{"formula": "one H2O molecule on free-standing monolayer 1H-MoS2 with two S vacancies, one in each face and as close as they can be", "xc": "HSE06-D3(BJ) on r2SCAN+rVV10 geometries", "remark": "r2SCAN+rVV10 missed its lab check on the few such cases measured; the molecule can also react with the sheet", "energy of physisorption (negative if energetically favourable) [eV]": -0.210}